B on the O site in bixbyite In2O3 in Ia-3 (each chemical potential set to the energy per atom of the pure element) was studied in r2SCAN with HSE06 band edges (remark: an unsure finite-size correction; not checked against measurements), where its formation energy with Fermi level in mid gap equals -1.13 eV and its most stable charge with Fermi level in mid gap equals 5 e. An O atom (bonded to 3 Ga; 2.90 Å from the defect) at an O vacancy holding one H (charge +1; as H on metal; the missing O was bonded to 3 Ga; nearest metals Ga at 1.7 Å, Ga at 1.9 Å, Ga at 2.1 Å, Ga at 3.3 Å and Ga at 3.4 Å) in a-Ga2O3 was studied in LAK on r2SCAN geometries (remark: such values missed their lab check; a learned potential made the glass), where its quadrupole coupling C_Q of ¹⁷O equals 5.59 MHz. Na on the Ga site in wurtzite GaN (charge 0, spin 1, about Cs symmetry, nucleus: Ga with 4 N at 1.93 to 1.96 Å, 1.96 Å from the atom with the most spin, mean of 2 alike) was studied in DD-PBE0 on HSE06 geometries, where its quadrupole coupling eQVzz/h of ⁶⁹Ga equals 15.3 MHz and its net spin on the atom (in its Voronoi cell) equals -0.004 electrons. An ordered monolayer of the amine C10H6F17N (R-NH2 → RNH2*, R = 1H,1H,2H,2H-perfluorodecyl) on clean (101) facet of anatase-phase TiO2 (3.45 molecules/nm², 2 per cell) was studied in rev-vdW-DF2 (remark: not checked against measurements), where its reaction energy per molecule (from the uncoated surface and the gas, negative if favourable) equals -1.85 eV and its reaction energy per area (from the uncoated surface and the gas, negative if favourable) equals -6.4 eV/nm². Within B2GP-PLYP-D3(BJ)//ωB97X-D3(BJ), the gas-phase ion-pair formation e⁻ + HfCp2H → HfCp2⁺ + H⁻ + e⁻ (remark: not checked against measurements) is found to have a thermochemical threshold energy at 0 K of 8.11 eV. Within ωB97M-V/SMD//B3LYP-D4, Si-Si bond cleavage in SiH(SiH3)2-SiH3 (a cluster model of silicon) by F⁻ in aqueous solution (3 more waters included explicitly, 1 mol dm⁻³ etchant, proceeds directly with no adduct) (remark: this method missed its lab check) is found to have a gas-phase electronic part of the Gibbs energy barrier at 25 °C of -3.1 kJ/mol, a continuum solvation part of the Gibbs energy barrier at 25 °C of 65.3 kJ/mol, a zero-point part of the Gibbs energy barrier at 25 °C of 0.8 kJ/mol, a thermal enthalpy part of the Gibbs energy barrier at 25 °C of 2.0 kJ/mol and an entropic (-TΔS) part of the Gibbs energy barrier at 25 °C of 50.2 kJ/mol. K on the Ga site in ZnInGaO4 in R3m was studied in DD-RSH-CAM (remark: a further charge may be stable), where its highest stable charge equals 0.00 e and its lowest stable charge equals -2 e. Within scalar-relativistic PBE0, a pair of neutral Rb and Mo atoms in vacuum (b = 0 trajectory on the lowest electronic state found, as a function of relative translational energy) (remark: not checked against measurements) is found to have a distance of closest approach (at 1 eV) of 2.411 Å, a distance of closest approach (at 3 eV) of 2.101 Å, a distance of closest approach (at 10 eV) of 1.749 Å, a distance of closest approach (at 30 eV) of 1.465 Å, a distance of closest approach (at 100 eV) of 1.164 Å and a distance of closest approach (at 300 eV) of 0.907 Å. the elementary step *MoCl5 + *AlH3 → *AlH3Cl + *MoCl4 on the Mo(110) surface was studied in harmonic transition-state theory on r2SCAN+rVV10//rev-vdW-DF2 (remark: the same calculation in rev-vdW-DF2 missed its lab check on barriers; a bond is so stretched that an adsorbate may be little more than its pieces; only an estimate, as no saddle converged), where its log10 of the backward rate constant in s⁻¹ (300 °C, per site at unit coverages) equals -0.2. the reaction LuCl3(g) → LuCl2(g) + Cl(g) was studied in r2SCAN-D4//ωB97X-D3(BJ) (remark: not checked against measurements), where its bond dissociation energy at 0 K equals 5.23 eV. Interstitial P in NiAl in Pm-3m (another low site, P next to 4 Ni and 2 Al, 1.41 Å from the nearest ideal Ni site) was studied in r2SCAN+rVV10 on rescaled r2SCAN geometries (remark: not checked against measurements), where its relative energy (above r2SCAN's most stable site, which has P next to 4 Ni and 4 Al; without zero-point energy) equals 0.00 eV. Within HSE06, a vacancy of Si next to interstitial F in diamond cubic Si in Fd-3m (charge 0, spin 1/2, about Cs symmetry, nucleus: Si with 3 Si at 2.35 to 2.48 Å, 3.84 Å from the atom with the most spin, mean of 2 alike) (remark: the isotropic part lacks core polarization) is found to have an isotropic ²⁹Si hyperfine coupling a of -30.2 MHz and an axial ²⁹Si hyperfine coupling b (A∥ = a + 2b) of -1.47 MHz.